compound & space group & case & method & result \\
\hline
trigonal BaSi$_{2}$ & P-3m1, No. 164 & -0.75% isotropic strain within the (11-20) plane & LDA & electronic DOS in a window of about ±0.2 eV centered on the Fermi energy 0.340 states/eV per atom; Fermi velocity averaged over the Fermi surface 5.771 10⁵ m/s \\
Ta$_{4}$AlGe & I422, No. 97 & - & PBEsol & electronic DOS in a window of about ±0.2 eV centered on the Fermi energy 0.607 states/eV per atom \\
InMoN$_{2}$ & R-3m, No. 166 & - & LDA & electronic DOS in a window of about ±0.2 eV centered on the Fermi energy 0.594 states/eV per atom; Fermi velocity averaged over the Fermi surface 3.783 10⁵ m/s \\
RuCoAg$_{2}$Al$_{6}$ & P3m1, No. 156 & -3.6% (10-10) biaxial strain, out-of-plane dimension fixed & r2SCAN+rVV10+SOC & electronic DOS in a window of about ±0.2 eV centered on the Fermi energy 0.321 states/eV per atom; elastic strain energy 44.32 meV per atom; average in-plane stress (tensile positive) -13.62 GPa \\